Calculated properties

[PET-OMat-S (machine-learned potential)] ordered Hf0.5Ti1.5Pd (P4mm, no. 99): G_Hill = 50.08 GPa, Young's modulus (Voigt–Reuss–Hill average) = 133.4 GPa, elastic stiffness c11 = 195.7 GPa, elastic stiffness c12 = 95.05 GPa, elastic stiffness c13 = 115.4 GPa, elastic stiffness c33 = 151.5 GPa